Calculated properties

DFT (r2SCAN) gives w-AlN:Sc with Sc at 41.7% of cation sites ((0001)-oriented film at +2% epitaxial strain, biaxial, one Al$_{28}$Sc$_{20}$N$_{48}$ special quasirandom structure, uniform switching through the hexagonal layered (h-BN-type) phase) (remark: the same calculation in r2SCAN+rVV10 missed its lab check; real films switch at far lower fields) an intrinsic coercive field from the path's steepest slope (forward) of 10.5 MV/cm and an intrinsic coercive field from the path's steepest slope (backward) of 10.8 MV/cm.
DFT (PBEsol) predicts that polar orthorhombic (Pca21) HfO2 ((111) film at +2% biaxial strain, uniform polarization reversal through the tetragonal structure) (remark: the same calculation in r2SCAN+rVV10 missed its lab check; the tetragonal structure is no minimum here, so the path may pass by others; real films switch at far lower fields) has an intrinsic coercive field from the path's steepest slope (forward) of 14.4 MV/cm and an intrinsic coercive field from the path's steepest slope (backward) of 14.4 MV/cm.
DFT (r2SCAN) predicts that polar orthorhombic (Pca21) ZrO2 with Ba on 3.12% of the cation sites and compensating vacancies on 1.56% of the O sites ((001) film at +2% biaxial strain, one quasi-random Zr31BaO63 cell, uniform polarization reversal with the polar and spacer layers swapping roles) (remark: the same calculation in r2SCAN+rVV10 missed its lab check; real films switch at far lower fields) has an intrinsic coercive field from the path's steepest slope (forward) of 16.5 MV/cm and an intrinsic coercive field from the path's steepest slope (backward) of 13.2 MV/cm.
DFT (PBEsol) gives polar orthorhombic (Pca21) ZrO$_2$ with Ni on 3.12% of the cation sites and compensating vacancies on 1.56% of the O sites (stress-free, one Zr$_{31}$NiO$_{63}$ SQS, homogeneous ferroelectric reversal, oxygen shifting across the cation planes via the Pbcm phase) (remark: the same calculation in r2SCAN+rVV10 missed its lab check; real films switch at far lower fields) an intrinsic coercive field from the path's steepest slope (forward) of 14.0 MV/cm and an intrinsic coercive field from the path's steepest slope (backward) of 14.0 MV/cm.
DFT (PBEsol) gives magnesium- and tantalum-codoped wurtzite AlN, with 16.7% and 8.33% of cation sites occupied, respectively ((0001)-oriented film at -2% epitaxial strain, biaxial, one Al$_{36}$Mg$_8$Ta$_4$N$_{48}$ special quasirandom structure, uniform switching through the hexagonal layered (h-BN-type) phase) (remark: the same calculation in r2SCAN+rVV10 missed its lab check; real films switch at far lower fields) an intrinsic coercive field from the path's steepest slope (forward) of 36.8 MV/cm and an intrinsic coercive field from the path's steepest slope (backward) of 35.3 MV/cm.
DFT-LDA predicts that wurtzite GaN with Lu on 8.33% of the cation sites ((0001) film at -1% biaxial strain, one quasi-random Ga44Lu4N48 cell, uniform polarization reversal through the layered hexagonal structure) (remark: the same calculation in r2SCAN+rVV10 missed its lab check; real films switch at far lower fields) has an intrinsic coercive field from the path's steepest slope (forward) of 45.4 MV/cm and an intrinsic coercive field from the path's steepest slope (backward) of 45.4 MV/cm.
r2SCAN+rVV10 predicts that polar orthorhombic (space group No. 29) ZrO$_2$ co-substituted with La (6.25% of cation sites) and Ce (3.12% of cation sites) plus compensating O-site vacancies (1.56% of O sites) (σ = 0, one Zr$_{29}$La$_2$CeO$_{63}$ SQS supercell, coherent polarization reversal with polar/spacer layer exchange) (remark: this method missed its lab check; real films switch at far lower fields) has an intrinsic coercive field from the path's steepest slope (forward) of 6.8 MV/cm and an intrinsic coercive field from the path's steepest slope (backward) of 5.2 MV/cm.
DFT (r2SCAN) predicts that wurtzite Al0.67Sc0.33N with Y on 8.33% of the cation sites ((0001) film at -2% biaxial strain, one quasi-random Al28Sc16Y4N48 cell, uniform polarization reversal through the layered hexagonal structure) (remark: the same calculation in r2SCAN+rVV10 missed its lab check; real films switch at far lower fields) has an intrinsic coercive field from the path's steepest slope (forward) of 36.8 MV/cm and an intrinsic coercive field from the path's steepest slope (backward) of 35.6 MV/cm.
DFT-LDA gives polar orthorhombic (Pca21) Hf$_{0.5}$Zr$_{0.5}$O$_2$ with Zn on 6.25% of the cation sites and compensating vacancies on 3.12% of the O sites (σ = 0, one Hf$_{15}$Zr$_{15}$Zn$_2$O$_{62}$ SQS supercell, coherent polarization reversal with polar/spacer layer exchange) (remark: the same calculation in r2SCAN+rVV10 missed its lab check; real films switch at far lower fields) an intrinsic coercive field from the path's steepest slope (forward) of 8.8 MV/cm and an intrinsic coercive field from the path's steepest slope (backward) of 3.2 MV/cm.
DFT-LDA gives o-ZrO$_2$ (Pca2₁, polar) with 6.25% of O sites vacant and uncompensated (Zr$_{32}$O$_{60}$ cell at zero stress, coherent polarization reversal along the Pbcm pathway, O ions moving across the cation planes) (remark: the same calculation in r2SCAN+rVV10 missed its lab check; real films switch at far lower fields) an intrinsic coercive field from the path's steepest slope (forward) of 9.2 MV/cm and an intrinsic coercive field from the path's steepest slope (backward) of 8.9 MV/cm.
DFT (PBEsol) gives polar orthorhombic (Pca21) HfO$_2$ with Ba on 3.12% of the cation sites and compensating vacancies on 1.56% of the O sites ((001) film with ε$_{xx}$ = ε$_{yy}$ = 0% in the film plane, one Hf$_{31}$BaO$_{63}$ SQS supercell, all polar units switched together via the tetragonal phase) (remark: the same calculation in r2SCAN+rVV10 missed its lab check; the tetragonal structure is distorted; real films switch at far lower fields) an intrinsic coercive field from the path's steepest slope (forward) of 15.8 MV/cm and an intrinsic coercive field from the path's steepest slope (backward) of 7.5 MV/cm.
DFT-LDA gives Pca2₁ Hf$_{0.5}$Zr$_{0.5}$O$_2$ with 6.25% Ti on the cation sites (Hf$_{15}$Zr$_{15}$Ti$_2$O$_{64}$ SQS (one configuration), (001) film strained biaxially by +1%, collective polarization reversal with role reversal of polar and spacer layers) (remark: the same calculation in r2SCAN+rVV10 missed its lab check; real films switch at far lower fields) an intrinsic coercive field from the path's steepest slope (forward) of 25.5 MV/cm and an intrinsic coercive field from the path's steepest slope (backward) of 25.1 MV/cm.
r2SCAN+rVV10 predicts that polar orthorhombic ZrO$_2$ (space group Pca2_1) with 3.12% of the cations replaced by Y and 1.56% of the anions replaced by F (zero stress, one Zr$_{31}$YO$_{63}$F SQS supercell, coherent switching path through the t-phase) (remark: this method missed its lab check; real films switch at far lower fields) has an intrinsic coercive field from the path's steepest slope (forward) of 10.4 MV/cm and an intrinsic coercive field from the path's steepest slope (backward) of 10.3 MV/cm.
DFT (r2SCAN) predicts that polar orthorhombic (Pca21) Hf0.5Zr0.5O2 with C on 3.12% of the cation sites (stress-free, one quasi-random Zr16Hf15CO64 cell, uniform polarization reversal with oxygen crossing the cation planes, through Pbcm) (remark: the same calculation in r2SCAN+rVV10 missed its lab check; real films switch at far lower fields) has an intrinsic coercive field from the path's steepest slope (forward) of 21.4 MV/cm and an intrinsic coercive field from the path's steepest slope (backward) of 31.7 MV/cm.
DFT (r2SCAN) gives polar orthorhombic (Pca21) Hf$_{0.5}$Zr$_{0.5}$O$_2$ with La on 6.25% of the cation sites and compensating vacancies on 1.56% of the O sites (Hf$_{15}$Zr$_{15}$La$_2$O$_{63}$ SQS (one configuration), (111) film strained biaxially by -1%, collective polarization reversal with role reversal of polar and spacer layers) (remark: the same calculation in r2SCAN+rVV10 missed its lab check; real films switch at far lower fields) an intrinsic coercive field from the path's steepest slope (forward) of 8.6 MV/cm and an intrinsic coercive field from the path's steepest slope (backward) of 5.2 MV/cm.
r2SCAN+rVV10 predicts that calcium- and zirconium-codoped wurtzite Al$_{0.75}$Sc$_{0.25}$N, with 4.17% and 4.17% of cation sites occupied, respectively (stress-free, single Al$_{32}$Sc$_{12}$Zr$_2$Ca$_2$N$_{48}$ special quasirandom structure, collective polarization reversal through the hexagonal-BN-like intermediate) (remark: this method missed its lab check; real films switch at far lower fields) has an intrinsic coercive field from the path's steepest slope (forward) of 14.6 MV/cm and an intrinsic coercive field from the path's steepest slope (backward) of 12.5 MV/cm.
r2SCAN+rVV10 gives polar orthorhombic (Pca21) Hf0.5Zr0.5O2 with Gd on 6.25% of the cation sites and Ta on 6.25% of the cation sites (stress-free, one quasi-random Hf14Zr14Gd2Ta2O64 cell, uniform polarization reversal through the tetragonal structure) (remark: this method missed its lab check; probably an upper bound; real films switch at far lower fields) an intrinsic coercive field from the path's steepest slope (forward) of 13.0 MV/cm and an intrinsic coercive field from the path's steepest slope (backward) of 11.7 MV/cm.
DFT-LDA predicts that w-AlN:In with In at 16.7% of cation sites (stress-free, single Al$_{40}$In$_8$N$_{48}$ special quasirandom structure, collective polarization reversal through the hexagonal-BN-like intermediate) (remark: the same calculation in r2SCAN+rVV10 missed its lab check; real films switch at far lower fields) has an intrinsic coercive field from the path's steepest slope (forward) of 33.2 MV/cm and an intrinsic coercive field from the path's steepest slope (backward) of 33.3 MV/cm.
r2SCAN+rVV10 predicts that polar orthorhombic (Pca21) HfO2 with Ce on 6.25% of the cation sites ((111) film at -3% biaxial strain, one quasi-random Hf30Ce2O64 cell, uniform polarization reversal with the polar and spacer layers swapping roles) (remark: this method missed its lab check; real films switch at far lower fields) has an intrinsic coercive field from the path's steepest slope (forward) of 8.9 MV/cm and an intrinsic coercive field from the path's steepest slope (backward) of 9.1 MV/cm.
DFT (r2SCAN) predicts that w-Al$_{0.67}$Sc$_{0.33}$N:Lu with Lu at 4.17% of cation sites (stress-free, single Al$_{30}$Sc$_{16}$Lu$_2$N$_{48}$ special quasirandom structure, collective polarization reversal through the hexagonal-BN-like intermediate) (remark: the same calculation in r2SCAN+rVV10 missed its lab check; real films switch at far lower fields) has an intrinsic coercive field from the path's steepest slope (forward) of 12.8 MV/cm and an intrinsic coercive field from the path's steepest slope (backward) of 13.2 MV/cm.
DFT (r2SCAN) predicts that polar orthorhombic (Pca21) Hf$_{0.5}$Zr$_{0.5}$O$_2$ with Cd on 6.25% of the cation sites and compensating vacancies on 3.12% of the O sites (zero stress, one Hf$_{15}$Zr$_{15}$Cd$_2$O$_{62}$ SQS supercell, coherent switching path through the t-phase) (remark: the same calculation in r2SCAN+rVV10 missed its lab check; real films switch at far lower fields) has an intrinsic coercive field from the path's steepest slope (forward) of 10.4 MV/cm and an intrinsic coercive field from the path's steepest slope (backward) of 5.4 MV/cm.
DFT-LDA gives polar orthorhombic (Pca21) HfO2 with uncompensated vacancies on 1.56% of the O sites ((111) film at 0% biaxial strain, Hf32O63 cell, uniform polarization reversal with oxygen crossing the cation planes, through Pbcm) (remark: the same calculation in r2SCAN+rVV10 missed its lab check; real films switch at far lower fields) an intrinsic coercive field from the path's steepest slope (forward) of 19.5 MV/cm and an intrinsic coercive field from the path's steepest slope (backward) of 20.2 MV/cm.
DFT (r2SCAN) predicts that In/Ta co-substituted Pca2₁ Hf$_{0.5}$Zr$_{0.5}$O$_2$ (In on 12.5% of cation sites, Ta on 12.5% of cation sites) (σ = 0, one Hf$_{12}$Zr$_{12}$In$_4$Ta$_4$O$_{64}$ SQS supercell, coherent polarization reversal with polar/spacer layer exchange) (remark: the same calculation in r2SCAN+rVV10 missed its lab check; real films switch at far lower fields) has an intrinsic coercive field from the path's steepest slope (forward) of 16.9 MV/cm and an intrinsic coercive field from the path's steepest slope (backward) of 12.2 MV/cm.
DFT (r2SCAN) predicts that polar orthorhombic (Pca21) ZrO2 with Al on 3.12% of the cation sites, Sc on 3.12% of the cation sites and compensating vacancies on 1.56% of the O sites (stress-free, one quasi-random Zr30AlScO63 cell, uniform polarization reversal with the polar and spacer layers swapping roles) (remark: the same calculation in r2SCAN+rVV10 missed its lab check; real films switch at far lower fields) has an intrinsic coercive field from the path's steepest slope (forward) of 6.6 MV/cm and an intrinsic coercive field from the path's steepest slope (backward) of 4.8 MV/cm.